Calculated properties

formula, system, functional, remark, ⁷¹Ga quadrupole coupling C_Q (eQV_zz/h) [MHz]
a-InGaZnO4 model prepared by cooling at 3 K/ps, "Ga atom (bonded to 4 O; 2.37 Å from the defect) at interstitial H (charge +1; as a hydroxyl; nearest metals Ga at 2.3 Å, Ga at 2.4 Å, In at 2.6 Å, Ga at 3.0 Å and Ga at 3.0 Å)", LAK on r²SCAN geometries, such values missed their lab check; a learned potential made the glass, -28.9